DFT results

a-GaZnO (Ga:Zn = 5:1), Ga atom (neighbours O at 1.84, 1.85, 1.85 and 1.96 Å; nearest metal Ga at 3.04 Å; 4.51 Å from the defect) at an O vacancy (charge +1; the missing O was bonded to 3 Ga; nearest metals Ga at 1.6 Å, Ga at 2.0 Å, Ga at 2.1 Å, Zn at 3.1 Å and Ga at 3.1 Å); DFT-r2SCAN (remark: not checked against measurements; a learned potential made the glass; this method's Ga and In couplings were 30 to 70% too small in two measured radicals; the isotropic part lacks core polarization; this form is never the stable one in HSE06); isotropic average Tr(A)/3 of the ⁶⁹Ga hyperfine tensor: 121 MHz; smallest-magnitude ⁶⁹Ga A-tensor principal value: 118 MHz; gallium-69 principal hyperfine parameter A of intermediate magnitude: 118 MHz; principal ⁶⁹Ga hyperfine coupling constant of largest magnitude: 127 MHz
InGaZnO4 (amorphous, quench rate = 270 K/ps), metal with the most spin at an O vacancy (charge +1); HSE06 on r2SCAN geometries (remark: not checked against measurements; a learned potential made the glass; this method's Ga and In couplings were 30 to 70% too small in two measured radicals; the isotropic part lacks core polarization; such forms are almost never the stable ones; some sites may ionize in a larger cell; some sites aren't minima in HSE06; some sites ionize in HSE06); isotropic ⁶⁹Ga hyperfine coupling (mean over 12 sites where that is Ga): 1591 MHz; isotropic ⁶⁹Ga hyperfine coupling (lowest of 12 sites where that is Ga): 872 MHz; isotropic ⁶⁹Ga hyperfine coupling (highest of 12 sites where that is Ga): 3028 MHz; scatter (1σ) of the isotropic ⁶⁹Ga hyperfine coupling (over 12 sites where that is Ga): 643 MHz